DFT results

HSE06 on r²SCAN geometries gives an O atom (bonded to 4 In; 3.28 Å from the defect) at an O vacancy holding one H (charge -1; as H on metal; the missing O was bonded to 3 In; nearest metals In at 1.8 Å, In at 2.0 Å, In at 2.5 Å, Zn at 2.6 Å and In at 3.6 Å) in amorphous In-Ga-Zn oxide (In:Ga:Zn = 3:1:1) (remark: such values missed their lab check; a learned potential made the glass; metals trap two of the electrons, and in HSE06 such forms are almost never as stable as charge +1) a ¹⁷O quadrupolar coupling constant C_Q of -2.03 MHz.

ωB97X-D3(BJ) gives gaseous TeEt2 (name: diethyltellurium) a zero-point energy correction of 3.594 eV.

r²SCAN-D4/SMD//B3LYP-D4 with no outer waters predicts that the change from [MoO2Cl(OH)(H2O)2] (distorted octahedron, spin multiplicity 1) to [MoO2Cl(OH)(H2O)] (trigonal bipyramid, spin multiplicity 1) in aqueous medium (water in the balanced reaction taken as liquid) (remark: not checked against measurements) has a standard Gibbs free energy change at 25 °C of 10.4 kJ/mol.

ωB97M-V/SMD//B3LYP-D4 with 12 explicit outer waters and a learned potential's vibrations gives the aqueous conversion of [Ta(OH)3(H2O)3]²⁺ (octahedral, singlet) to [Ta(OH)3(H2O)4]²⁺ (pentagonal bipyramidal, singlet) (water in the balanced reaction taken as liquid) (remark: not checked against measurements; unsure by about 10 kJ/mol) a standard Gibbs free energy change at 25 °C of 48.0 kJ/mol.